Computed values

Compound & Space group & Method & Remark & Formation energy [eV/atom] \\
\hline
HfTiZrPd & P4mm, tetragonal & SevenNet-0 (machine-learned potential) & - & -0.4 \\
RhPdO$_{2}$ & R$\bar{3}$m, rhombohedral & r2SCAN+rVV10 & - & -0.8 \\
In$_{5}$Al$_{2}$AsSb$_{6}$ & R3m, rhombohedral & HSE & - & -0.3 \\
InGaAlSbP$_{4}$ & Pm, monoclinic & optPBE-vdW & - & -0.2 \\
Ca$_{3}$Mg$_{2}$Al & P4/mmm, tetragonal & SCAN & doubtful: it includes the strain energy of another functional's geometry & -0.1 \\
CaCuB & P$\bar{6}$m2, hexagonal & rVV10 & - & 0.1 \\
Pb$_{2}$HgSn$_{2}$S$_{5}$ & R$\bar{3}$m, rhombohedral & r2SCAN+SOC & - & -0.4 \\
Cu$_{3}$TaSeS$_{2}$Te & Cm, monoclinic & optB88-vdW & - & -0.6 \\
LiCd$_{2}$AlO$_{4}$ & I$\bar{4}$2m, tetragonal & AM05 & doubtful: it includes the strain energy of another functional's geometry & -1.8 \\
BaSrLa4Mg2O10 & I422 & SevenNet-l3i5+D3(BJ) (machine-learned potential) & - & -3.1 \\
NaAlSe2 & R-3m & MS-B86bl & - & -1.0 \\
RbAg$_{3}$Mg$_{4}$Sb$_{4}$ & I4mm, tetragonal & r²SCAN & - & -0.2 \\
TiNb$_{3}$W$_{2}$Al$_{2}$ & I4mm, tetragonal & r²SCAN & - & -0.2 \\
RhCu3 & P-6m2 & r2SCAN+SOC & - & 0.1 \\
Cd$_{3}$BeS$_{2}$Te$_{2}$ & R3m, rhombohedral & optB86b-vdW & doubtful: it includes the strain energy of another functional's geometry & -0.5 \\
Al$_{3}$B$_{3}$P$_{4}$As$_{2}$ & P3m1, trigonal & LDA & - & -0.2 \\